{"formula": "MgZrRuGa", "sg": "F-43m", "case": "(110) surface, 4.5 Å film", "xc": "DFT (PBEsol)", "density of states within about 0.2 eV of the Fermi level [states/eV per atom]": 1.295}
{"formula": "orthorhombic HfZr2CN2 (001)", "sg": "No. 71", "case": "d_slab = 9.8 Å", "xc": "DFT (PBE)", "density of states within about 0.2 eV of the Fermi level [states/eV per atom]": 0.400}
{"formula": "orthorhombic Ti2ZnSi", "sg": "No. 47", "xc": "DFT (PBE)", "density of states within about 0.2 eV of the Fermi level [states/eV per atom]": 0.811, "mean Fermi velocity [10⁵ m/s]": 2.862}
{"formula": "AgCu", "sg": "C2/m", "xc": "vdW-DF-C09", "density of states within about 0.2 eV of the Fermi level [states/eV per atom]": 0.290, "mean Fermi velocity [10⁵ m/s]": 10.16}
{"formula": "tetragonal MgCuAs", "sg": "No. 129", "xc": "DFT (PBE)", "density of states within about 0.2 eV of the Fermi level [states/eV per atom]": 0.068}
{"formula": "Mg3Sn", "case": "(0001) film, about 13 Å thick, with In for the outermost Mg", "xc": "PW91", "remark": "doubtful", "density of states within about 0.2 eV of the Fermi level [states/eV per atom]": 0.451}
{"formula": "HfZr2N3", "sg": "P-3m1", "case": "(10-10) surface, 5.5 Å film", "xc": "DFT (PBEsol)", "density of states within about 0.2 eV of the Fermi level [states/eV per atom]": 0.502}
{"formula": "rhombohedral PtCoO2 (11-20)", "sg": "No. 166", "case": "d_slab = 8.4 Å", "xc": "r2SCAN meta-GGA", "density of states within about 0.2 eV of the Fermi level [states/eV per atom]": 0.350, "spin polarisation near the Fermi level [%]": 39.60, "largest spin moment on one atom [μB]": 2.218}
{"formula": "tetragonal HfWO4", "sg": "No. 119", "xc": "DFT (PBE)", "density of states within about 0.2 eV of the Fermi level [states/eV per atom]": 0.504}
{"formula": "CrSi", "sg": "P213", "xc": "DFT (PBEsol)", "density of states within about 0.2 eV of the Fermi level [states/eV per atom]": 1.040}
{"formula": "CaAu2Cd", "case": "(110) thin film, thickness ≈ 7 Å, Ag substituted for the outermost Ca", "xc": "r2SCAN meta-GGA", "remark": "doubtful", "density of states within about 0.2 eV of the Fermi level [states/eV per atom]": 0.404}
{"formula": "3R-TaS2", "case": "2D slab, 3 layers thick", "xc": "DFT-LDA", "density of states within about 0.2 eV of the Fermi level [states/eV per atom]": 0.743}